## a-InGaZnO4 model prepared by cooling at 3 K/ps, O atom (neighbours Ga at 1.82 Å (which has 3 O), In at 2.12 Å (5 O), In at 2.43 Å (6 O); 3.49 Å from the defect) at an O vacancy holding one H (charge 0; as H on metal; the missing O was bonded to 2 In, 1 Ga and 1 Zn; nearest metals Zn at 1.9 Å, Ga at 1.9 Å, In at 2.0 Å, In at 2.4 Å and Zn at 3.2 Å)
LAK on r²SCAN geometries results
remark: a learned potential made the glass; it may ionize in a larger cell; this form is never the stable one in HSE06
l = 0 component of the spin population in the atom's PAW augmentation sphere: 0.005 electrons
np↑ − np↓ within the atomic PAW sphere: 0.083 electrons

## amorphous Ga-Zn oxide (Ga:Zn = 1:5), Ga atom (neighbours O at 1.79, 1.83 and 1.93 Å; nearest metal Zn at 2.82 Å; 1.78 Å from the defect) with the most spin in its sphere at an O vacancy (charge +1; the missing O was bonded to 1 Ga and 2 Zn; nearest metals Ga at 1.8 Å, Zn at 1.8 Å, Zn at 1.8 Å, Zn at 3.1 Å and Zn at 3.4 Å)
r2SCAN meta-GGA results
remark: a learned potential made the glass; this form is never the stable one in HSE06
l = 0 component of the spin population in the atom's PAW augmentation sphere: 0.052 electrons
np↑ − np↓ within the atomic PAW sphere: 0.065 electrons
d-orbital spin population in the atom's PAW sphere: 0.013 electrons

## amorphous phase of In-Ga-Zn-O with 1:2:1 cation stoichiometry, Zn atom (neighbours O at 1.84, 1.91 and 1.99 Å; nearest metal Ga at 2.73 Å; 2.0 Å from the defect) at an O vacancy (charge +1; the missing O was bonded to 1 In, 1 Ga and 1 Zn; nearest metals In at 1.9 Å, Zn at 2.0 Å, Ga at 2.6 Å, Ga at 3.7 Å and Ga at 3.9 Å)
HSE06 on r²SCAN geometries results
remark: a learned potential made the glass; this form is never the stable one in HSE06
l = 0 component of the spin population in the atom's PAW augmentation sphere: -0.003 electrons
np↑ − np↓ within the atomic PAW sphere: 0.009 electrons
d-orbital spin population in the atom's PAW sphere: 0.023 electrons

## amorphous In-Ga-Zn oxide (In:Ga:Zn = 3:2:1), In atom (neighbours O at 2.10, 2.11, 2.12, 2.14 and 2.23 Å; nearest metal Ga at 3.05 Å; 2.47 Å from the defect) at interstitial H (charge 0; as H on metal; nearest metals Ga at 1.9 Å, In at 2.4 Å, In at 2.5 Å, In at 2.6 Å and Ga at 2.9 Å)
HSE06 on r²SCAN geometries results
remark: a learned potential made the glass; this form is never the stable one in HSE06
l = 0 component of the spin population in the atom's PAW augmentation sphere: -0.005 electrons
np↑ − np↓ within the atomic PAW sphere: -0.004 electrons
d-orbital spin population in the atom's PAW sphere: 0.001 electrons